Simulation summary

La2H5 (I4_1/amd, no. 141), (1 1 0) surface, 9.7 Å film
functional: HISS
remark: doubtful: it includes the strain energy of another functional's geometry
specific surface energy: 0.86 J m⁻²

Ag3Te2 (P-42_1m, no. 113), (0 0 1) surface, 15.4 Å film
functional: r2SCAN+SOC
remark: doubtful: it includes the strain energy of another functional's geometry
specific surface energy: 0.26 J m⁻²

orthorhombic-II HfO2, (0 1 0) surface, 9.9 Å film
functional: r2SCAN+rVV10
specific surface energy: 1.82 J m⁻²

ScAsTe (P4/nmm, no. 129), (1 0 0) surface, 9.7 Å film
functional: DFT-HSE06
remark: doubtful: it includes the strain energy of another functional's geometry
specific surface energy: 0.91 J m⁻²

Y4InSnC2 (P-6m2), (11-20) surface, 7.1 Å film
functional: DFT-HSE06
remark: doubtful: it includes the strain energy of another functional's geometry
specific surface energy: 1.13 J m⁻²

RhPt (P4/nmm), (110) surface, 7.7 Å film
functional: DFT-PBEsol
specific surface energy: 2.55 J m⁻²

Mg2Nb2O7 (C2/m, no. 12), (0 1 0) surface, 4.4 Å film
functional: DFT-HSE06
specific surface energy: 0.76 J m⁻²

CsTiSeS2 (P-1, no. 2), (1 0 0) surface, 21.5 Å film
functional: DFT-r2SCAN
specific surface energy: 0.28 J m⁻²

Ti4CoCu3 (I4mm), (100) surface, 10.7 Å film
functional: DFT-HSE06
remark: doubtful: it includes the strain energy of another functional's geometry
specific surface energy: 1.88 J m⁻²

α-HGaO2, (0 1 0) surface, 7.4 Å film
functional: SevenNet-0 (machine-learned potential)
specific surface energy: 1.12 J m⁻²

Mg3TiRh4 (R-3m, no. 166), (10-10) surface, 6.3 Å film
functional: DFT-HSE06
remark: doubtful: it includes the strain energy of another functional's geometry
specific surface energy: 2.04 J m⁻²

BaLa4 (I4/mmm, no. 139), (1 0 1) surface, 3.7 Å film
functional: r2SCAN+SOC
remark: doubtful: it includes the strain energy of another functional's geometry
specific surface energy: 0.70 J m⁻²